monoclinic hafnia, defect pair of a calcium atom occupying a hafnium lattice site and an oxygen vacancy, charge 0, on the O site with 3 Hf at 2.04 to 2.14 Å, atom: Ca with 6 O at 2.19 to 2.34 Å, part of the defect by r²SCAN ΔSCF (remark: such values missed their lab check, which had only other elements) → Ca 2p XPS chemical shift vs. Ca on the Hf site (q = -2) 0.99 eV, initial-state contribution to the Ca 2p core-level shift relative to substitutional Ca on the Hf site in charge state -2 1.04 eV, final-state screening term in ΔE_B(Ca 2p) relative to Ca_Hf(q = -2) -0.05 eV